Crystal & System & Theory & Remark & Result \\
\hline
free-standing Hf$_{0.5}$Zr$_{0.5}$O$_{2}$ slab (parent phase: monoclinic P21/c, orientation: (111), cation layers: 8) & alternating Hf/Zr planes, optimized in-plane lattice constants, areas from the as-cut cell, no adsorbates & r2SCAN+rVV10 & not checked against measurements & mean nearest-neighbor cation–anion distance in cation layer 1 from the face with higher E$_{vac}$ 2.103 Å; mean nearest-neighbor cation–anion distance in cation layer 2 from the face with higher E$_{vac}$ 2.125 Å; mean nearest-neighbor cation–anion distance in cation layer 3 from the face with higher E$_{vac}$ 2.127 Å; mean nearest-neighbor cation–anion distance in cation layer 4 from the face with higher E$_{vac}$ 2.128 Å; mean nearest-neighbor cation–anion distance in cation layer 5 from the face with higher E$_{vac}$ 2.128 Å; mean nearest-neighbor cation–anion distance in cation layer 6 from the face with higher E$_{vac}$ 2.127 Å \\
free-standing (100)-cut slab of Pbca TiO$_{2}$ (brookite) containing 6 layers of metal atoms & lattice allowed to relax in the film plane, areas evaluated as cut, nothing adsorbed, axes of the 9.2 × 5.4 × 5.1 Å cell & r2SCAN+rVV10 & not checked against measurements & layer-averaged bond length for cation layer 1 (layer 1 outermost, both faces averaged) 1.853 Å; layer-averaged bond length for cation layer 2 (layer 1 outermost, both faces averaged) 1.947 Å; layer-averaged bond length for cation layer 3 (layer 1 outermost, both faces averaged) 1.951 Å \\
a free-standing (-111) film of 8 cation layers cut from monoclinic (P21/c) HfO2 & in-plane lattice relaxed, with areas as cut, bare & r2SCAN+rVV10 & not checked against measurements & layer-averaged bond length for cation layer 1 (layer 1 outermost, both faces averaged) 2.102 Å; layer-averaged bond length for cation layer 2 (layer 1 outermost, both faces averaged) 2.121 Å; layer-averaged bond length for cation layer 3 (layer 1 outermost, both faces averaged) 2.121 Å; layer-averaged bond length for cation layer 4 (layer 1 outermost, both faces averaged) 2.121 Å \\
Pca2_1 ZrO$_{2}$ (010) slab in vacuum (3 cation layers) & polar axis along c, clean surfaces & r2SCAN+rVV10 & not checked against measurements; it may have no barrier to the lower form; only metastable & mean nearest-neighbor cation–anion distance in cation layer 1 from the face with higher E$_{vac}$ 2.020 Å; mean nearest-neighbor cation–anion distance in cation layer 2 from the face with higher E$_{vac}$ 2.139 Å; mean nearest-neighbor cation–anion distance in cation layer 3 from the face with higher E$_{vac}$ 2.082 Å \\